Computed values

formula & space group & system & theory & remark & result \\
\hline
CsNa2Be6(BO3)5 & C2 & - & DFT-r2SCAN & signs depend on the cell's orientation & Pockels tensor component r22 (electronic part) -0.44 pm/V; Pockels tensor component r43 (electronic part) 0.31 pm/V; Pockels tensor component r32 (electronic part) 0.29 pm/V; Pockels tensor component r61 (electronic part) -0.01 pm/V; Pockels tensor component r63 (electronic part) 0.14 pm/V; Pockels tensor component r52 (electronic part) 0.13 pm/V \\
Ca7H12Cl2 & P-6 & electrons & r²SCAN + SOC & - & thermopower at 600 K for a doping level of 1e+18 cm⁻³ -800 uV/K; thermopower at 600 K for a doping level of 1e+19 cm⁻³ -602 uV/K; thermopower at 600 K for a doping level of 1e+20 cm⁻³ -404 uV/K; thermopower at 600 K for a doping level of 1e+21 cm⁻³ -210 uV/K \\